Computed values

When PdPtB (space group Pmn21) (1 + 1 superlattice) is calculated with DFT-HSE06, the energy of formation is -0.41 eV per atom. We ran DFT-PBEsol on A15 Nb$_3$Rh and found that its energy of formation is -0.28 eV per atom. We ran rev-vdW-DF2 on ordered Hf$_{0.5}$Zr$_{0.5}$I$_2$Cl (space group Pm, No. 6) (2 + 2 superlattice) (remark: doubtful) and found that its density of states within about 0.4 eV of the Fermi level is 0.501 states/eV per atom. We ran DFT-PBEsol on ordered Zr$_{0.5}$Ti$_{0.5}$Te (space group P$\bar{6}$m2, No. 187) (3 + 3 superlattice) and found that its reflectance at 589 nm is 46.24 %, its refractive index at 589 nm is 3.647, its extinction coefficient at 589 nm is 2.354, its refractive index at 193 nm is 1.814 and its extinction coefficient at 193 nm is 2.358. We ran DFT (LDA) on CoFeNi$_2$ (space group P4/mmm, No. 123) and found that its net moment is 1.36 μB per atom. We ran DFT-HSE06 on C$_6$MoSi$_3$VW (space group P3m1, No. 156) (2 + 2 superlattice) (remark: doubtful: it includes the strain energy of another functional's geometry) and found that its energy of formation is 0.20 eV per atom. We ran SevenNet-l3i5 (machine-learned potential) on NbO$_4$Sb (space group Cmc2$_1$, No. 36) and found that its energy of formation is -2.00 eV per atom. When AgCuGaRuSc$_4$ (space group R$\bar{3}$m, No. 166) (2 + 2 superlattice) is calculated with DFT-r2SCAN, the density of states within about 0.4 eV of the Fermi level is 0.566 states/eV per atom. When VCoNiSi3 (space group R3m) is calculated with MACE-MPA-0 (machine-learned potential), the energy of formation is -0.38 eV per atom. We ran DFT (LDA) on a two-dimensional crystal of ordered InSe$_{0.5}$S$_{0.5}$ (two layers, parallel, S over In) and found that its binding energy of the two layers is 0.165 J/m². We ran DFT-r2SCAN on KNaCu2Te2 (space group P-3m1) and found that its energy of formation is -0.66 eV per atom. When GaMo$_3$RhV$_3$ (space group R3, No. 146) (1 + 1 superlattice) is calculated with r2SCAN+rVV10, the density of states within about 0.4 eV of the Fermi level is 1.050 states/eV per atom. We ran DFT-r2SCAN on FeCoGaGe (space group P4/mmm) (2 + 2 superlattice) and found that its net moment is 0.57 μB per atom. We ran DFT-PBEsol on ordered AlSb$_{0.5}$As$_{0.5}$ (space group P$\bar{3}$m1, No. 164) (2 + 2 superlattice) and found that its density of states within about 0.4 eV of the Fermi level is 0.341 states/eV per atom. When B2 AlPd (space group Pm$\bar{3}$m, No. 221) is calculated with DFT (LDA), the volume is 13.8 Å³ per atom. When ordered Zn$_{0.5}$Cd$_{0.5}$S$_{0.25}$Se$_{0.25}$Te$_{0.5}$ (space group C2, No. 5) (1 + 1 superlattice) is calculated with PET-MAD-S 1.6+D3(BJ) (machine-learned potential), the volume is 27.1 Å³ per atom. When AlBeGaTe$_4$ (space group P1, No. 1) (2 + 2 superlattice) is calculated with DFT-HSE06, the calculated band gap is 1.76 eV. When AsBiGe$_2$P$_2$Sn$_2$Zn$_2$ (space group P1, No. 1) (2 + 2 superlattice) is calculated with PET-MAD-S 1.6 (machine-learned potential), the energy of formation is 0.02 eV per atom. We ran PBEsol+DMFT on a two-dimensional crystal of AsNi$_2$Se$_2$ (two layers, turned 180°, Se over As) and found that its largest lasting moment of a d shell in the paramagnet is 0.071 μB, its largest instantaneous moment of a d shell is 1.044 μB and its mass enhancement of the quasiparticles is 1.169. When AgCa$_2$Mg (space group P2$_1$/m, No. 11) is calculated with DFT-r2SCAN, the density of states within about 0.4 eV of the Fermi level is 0.713 states/eV per atom. When Hf$_3$PdPtZr$_3$ (space group R$\bar{3}$, No. 148) (2 + 2 superlattice) is calculated with DFT-r2SCAN, the density of states within about 0.4 eV of the Fermi level is 0.979 states/eV per atom. We ran PBEsol+DMFT on CoMoNi$_2$ (space group P4/mmm, No. 123) and found that its largest lasting moment of a d shell in the paramagnet is 0.329 μB, its largest instantaneous moment of a d shell is 1.793 μB and its mass enhancement of the quasiparticles is 1.365. When BiLuO$_4$ (space group C2/c, No. 15) is calculated with DFT-HSE06, the volume is 12.7 Å³ per atom. We ran LAK on CdGeN2 (space group I-42d) and found that its mean electron mass is 0.14 electron masses.